DFT results

At the r2SCAN meta-GGA level, TiO₂(H) shows a total magnetic moment per atom of 0.0 Bohr magnetons per atom.

At the r2SCAN meta-GGA level, orthorhombic BaSrZn₂O₄ (space group Amm2, no. 38) shows a total magnetic moment per atom of 0.0 Bohr magnetons per atom.

According to r2SCAN meta-GGA, ZnBeSi2N4 (space group I-4) has a total magnetic moment per atom of 0.0 Bohr magnetons per atom.

At the r2SCAN meta-GGA level, LiMn3Te4 (space group Pm-3m) shows a total magnetic moment per atom of 1.8 Bohr magnetons per atom.

According to r2SCAN meta-GGA, monoclinic Co₄Ni₈Ga (space group C2/m, no. 12) has a total magnetic moment per atom of 0.9 Bohr magnetons per atom.

According to HSE06 hybrid DFT, Na6LaSb3 (space group Immm) has a total magnetic moment per atom of 0.0 Bohr magnetons per atom.

According to r2SCAN+U, beta-Ba₂TiO₄ has a total magnetic moment per atom of 0.0 Bohr magnetons per atom.

At the r2SCAN meta-GGA level, triclinic La₃CI₆ (space group P1̄, no. 2) shows a total magnetic moment per atom of 0.0 Bohr magnetons per atom.

At the r2SCAN meta-GGA level, Hf3ZrNb2Al2 (space group P-6m2) (remark: the magnetic order is undecided) shows a total magnetic moment per atom of 0.0 Bohr magnetons per atom.

At the r2SCAN meta-GGA level, monoclinic CuAgP₄ (space group Pc, no. 7) shows a total magnetic moment per atom of 0.0 Bohr magnetons per atom.

At the r2SCAN meta-GGA level, Sr2Pt2Ag (space group Immm) shows a total magnetic moment per atom of 0.0 Bohr magnetons per atom.

At the r2SCAN meta-GGA level, hexagonal InTi₅N₄ (space group P6₃/mmc, no. 194) (remark: the magnetic order is undecided) shows a total magnetic moment per atom of 0.1 Bohr magnetons per atom.

At the r2SCAN meta-GGA level, monoclinic Li₂NiIn₂O₅ (space group C2/c, no. 15) shows a total magnetic moment per atom of 0.0 Bohr magnetons per atom.

At the r2SCAN+U level, rhombohedral Nb₆V₃O₁₁ (space group R3̄m, no. 166) shows a total magnetic moment per atom of 0.0 Bohr magnetons per atom.

At the r2SCAN+rVV10 level, hexagonal W₂MoS₆ (space group P6₃/mcm, no. 193) shows a total magnetic moment per atom of 0.0 Bohr magnetons per atom.

According to r2SCAN meta-GGA, tetragonal CaBi₂O₆ (space group P4₂/mnm, no. 136) has a total magnetic moment per atom of 0.0 Bohr magnetons per atom.

At the GGA-PBEsol level, rhombohedral LiNi₂Al₄ (space group R3̄m, no. 166) shows a total magnetic moment per atom of 0.0 Bohr magnetons per atom.

At the r2SCANh level, monoclinic MgWO₄ (space group C2/m, no. 12) shows a total magnetic moment per atom of 0.0 Bohr magnetons per atom.

At the r2SCAN meta-GGA level, cubic CuV₂S₄ (space group F4̄3m, no. 216) shows a total magnetic moment per atom of 0.4 Bohr magnetons per atom.

According to r2SCAN+U, orthorhombic Sr₃Cu₄O₈ (space group Ibam, no. 72) has a total magnetic moment per atom of 0.0 Bohr magnetons per atom.

At the GGA-PBEsol level, half-Heusler FeZrTe shows a total magnetic moment per atom of 0.0 Bohr magnetons per atom.

At the r2SCAN+rVV10 level, CdZnSb4 (space group P21/c) shows a total magnetic moment per atom of 0.0 Bohr magnetons per atom.

At the r2SCAN+rVV10 level, monoclinic ScAlBr₄Cl₂ (space group C2, no. 5) shows a total magnetic moment per atom of 0.0 Bohr magnetons per atom.

According to GGA-PBEsol, monoclinic Cu₇MgGe₈O₂₄ (space group P2/m, no. 10) has a total magnetic moment per atom of 0.0 Bohr magnetons per atom.